| crystal | system | functional | remark | expansion across the wall [pm] |
|---|---|---|---|---|
| 180° ferroelectric domain wall lying in the (31$\bar{4}$0) plane of wurtzite GaN | an IDB* with a kink every 3½ cells, whose step moves those kinks, at +1% biaxial strain across the polar axis | r2SCAN+rVV10 | this method missed its lab check | 5 |
| 180° ferroelectric domain wall lying in the (10$\bar{1}$0) plane of wurtzite SiC | the zigzag inversion boundary IDB*, at -4% biaxial strain across the polar axis | r2SCAN+rVV10 | this method missed its lab check | 1 |
| 180° ferroelectric domain wall lying in the (10$\bar{1}$0) plane of wurtzite AlN | the zigzag inversion boundary IDB*, at +3% biaxial strain across the polar axis | r2SCAN+rVV10 | this method missed its lab check | 4 |
| 180° ferroelectric domain wall lying in the (21$\bar{3}$0) plane of wurtzite BeO | an IDB* with a kink every 2½ cells, whose step moves those kinks | r2SCAN+rVV10 | this method missed its lab check | 2 |
| 180° ferroelectric domain wall lying in the (21$\bar{3}$0) plane of wurtzite InN | an IDB* with a kink every 2½ cells, whose step moves those kinks | r2SCAN+rVV10 | this method missed its lab check; one structure has almost no gap | 7 |
| 180° ferroelectric domain wall lying in the (11$\bar{2}$0) plane of wurtzite ZnS | the armchair inversion boundary, at -4% biaxial strain across the polar axis | r2SCAN+rVV10 | this method missed its lab check | 10 |
| 180° ferroelectric domain wall lying in the (10$\bar{1}$0) plane of wurtzite CdSe | the zigzag inversion boundary IDB* | r2SCAN+rVV10 | this method missed its lab check | 10 |
| 180° ferroelectric domain wall lying in the (10$\bar{1}$0) plane of wurtzite GaP | the zigzag inversion boundary IDB* | r2SCAN+rVV10 | this method missed its lab check | 7 |
| the 180° domain wall on (21-30) in wurtzite BN | an IDB* with a kink every 2½ cells, whose step moves those kinks, at +4% biaxial strain across the polar axis | r2SCAN+rVV10 | this method missed its lab check | 4 |
| 180° ferroelectric domain wall lying in the (10$\bar{1}$0) plane of wurtzite CdS | the zigzag inversion boundary IDB*, at -3% biaxial strain across the polar axis | r2SCAN+rVV10 | this method missed its lab check | 11 |
| 180° ferroelectric domain wall lying in the (21$\bar{3}$0) plane of wurtzite MgS | an IDB* with a kink every 2½ cells, whose step moves those kinks, at -3% biaxial strain across the polar axis | r2SCAN+rVV10 | this method missed its lab check | 9 |
| 180° ferroelectric domain wall lying in the (10$\bar{1}$0) plane of wurtzite ZnO | the zigzag inversion boundary IDB*, at -3% biaxial strain across the polar axis | r2SCAN+rVV10 | this method missed its lab check | 8 |